Compound  Case  Method  Remark  out-of-plane IR intensity per cell [km/mol]
α-cristobalite SiO2(101) with 4.9 single silanols per nm²  band of the symmetric Mo-Cl stretch of Cl bonded to Mo (one mode per cell) at the reacting site before the step O-MoCl4* + H2S → O-MoCl3(SH)* + HCl (earlier: MoCl5 binds at O-H and loses Cl as HCl), 1.6 nm² cell  rev-vdW-DF2  not checked against measurements  15